Crystal  Space group  Case  Method  Remark  Result
m-zirconia  -  defect pair of nitrogen on the oxygen site and titanium on the zirconium site (NO–TiZr), lowest formation energy configuration for each q  DFT-r2SCAN  not checked against measurements  trace of the relaxation volume tensor for q = +2, EF at the VBM -2.9 Å^3; relaxation volume in charge state +2 with the Fermi level at the conduction band minimum -2.6 Å^3
orthorhombic disilicon dinitride oxide  Cmc2_1, No. 36  defect pair of carbon on the nitrogen site and a nitrogen vacancy (CN–VN), in the lowest-energy configuration along its migration path  DFT-HSE06  a rival form or path lies close; not checked against measurements  relaxation volume in charge state 0 1.6 Å^3
ZB gallium arsenide  -  defect pair of magnesium on the gallium site and tin on the gallium site (MgGa–SnGa), lowest formation energy configuration for each q  DFT-r2SCAN  -  relaxation volume in charge state 0 18.5 Å^3; lower bound over defect orientations of the formation energy change per unit tensile biaxial strain in the (001) plane, defect charge 0 -97 meV/%; upper bound over defect orientations of the formation energy change per unit tensile biaxial strain in the (001) plane, defect charge 0 -93 meV/%; dE_f/dε for uniaxial stress ∥ [110] (ε > 0 in tension, q = 0, min. over orientations) -49 meV/%; strain derivative of the defect formation energy for uniaxial stress along [110] (tensile strain positive), charge state 0, maximum over defect orientations -43 meV/%
zircon-type ZrSiO4  -  defect pair of sulfur on the oxygen site and an oxygen vacancy (SO–VO), in the lowest-energy configuration along its migration path  DFT-HSE06  not checked against measurements  trace of the relaxation volume tensor for q = +2, EF at the VBM 9.8 Å^3; relaxation volume in charge state +2 with the Fermi level at the conduction band minimum 18.6 Å^3
cubic yttrium oxide  Ia-3, No. 206  defect pair of germanium on the yttrium site and zirconium on the yttrium site (GeY–ZrY), lowest formation energy configuration for each q  DD-r2SCAN  not checked against measurements  trace of the relaxation volume tensor for q = -2, EF at the VBM 4.9 Å^3; relaxation volume in charge state -2 with the Fermi level at the conduction band minimum -4.5 Å^3; biaxial strain coefficient of the defect formation energy ((001) plane, tensile positive), lowest value over all orientations, charge state -2, Fermi energy at the valence-band edge -114 meV/%; maximum dE_f/dε over defect orientations for biaxial tensile strain in the (001) plane, q = -2, EF at the VBM 0 meV/%; rate of change of the formation energy with uniaxial-stress tensile strain along [110], q = -2, Fermi energy at the valence band edge, lowest value over orientations -56 meV/%; max ∂E_form/∂ε for [110] uniaxial stress, tension positive, maximum taken over orientations, charge state q = -2, εF = VBM 56 meV/%
diamond cubic Si  Fd-3m  Au on Si's site next to Sb on Si's site, in its lowest form at each charge  DFT-r2SCAN  the spin is unsure  trace of the relaxation volume tensor for q = +1, EF at the VBM 15.1 Å^3; relaxation volume in charge state +1 with the Fermi level at the conduction band minimum 12.3 Å^3; biaxial strain coefficient of the defect formation energy ((001) plane, tensile positive), lowest value over all orientations, charge state +1, Fermi energy at the valence-band edge -134 meV/%; maximum dE_f/dε over defect orientations for biaxial tensile strain in the (001) plane, q = +1, EF at the VBM -80 meV/%; rate of change of the formation energy with uniaxial-stress tensile strain along [110], q = +1, Fermi energy at the valence band edge, lowest value over orientations -97 meV/%; max ∂E_form/∂ε for [110] uniaxial stress, tension positive, maximum taken over orientations, charge state q = +1, εF = VBM 8 meV/%
4H-SiC  P63mc  C on Si's site next to S on C's site, in its lowest form at each charge  DFT-r2SCAN  not checked against measurements  trace of the relaxation volume tensor for q = +1, EF at the VBM 2.1 Å^3; relaxation volume in charge state +1 with the Fermi level at the conduction band minimum 2.4 Å^3; change in formation energy per unit tensile biaxial strain in the (001) plane for charge state +1 with the Fermi level at the valence band maximum -146 meV/%; rate of change of the formation energy with uniaxial-stress tensile strain along [100], q = +1, Fermi energy at the valence band edge, lowest value over orientations -102 meV/%; max ∂E_form/∂ε for [100] uniaxial stress, tension positive, maximum taken over orientations, charge state q = +1, εF = VBM 29 meV/%
tetragonal copper dialuminide  I4/mcm, No. 140  one added atom of aluminum, having replaced one Cu by kick-out, that Cu pushed off its site  DFT-r2SCAN  -  relaxation volume in a 192-site supercell 24.9 Å^3; nearest defect atom–Cu distance 2.37 Å